crystal	system	theory	remark	transition level above valence band of amorphous ZrO2 (+1/0) [eV]
V_O defect in the interface region of a-ZrO2 on a-Al2O3	4.2 Å into the amorphous Al2O3 from interface 2, at a site bonded to 3 Al	TASK	one site in one model; a metastable level in HSE06; the same calculation in HSE06 missed its lab check	2.87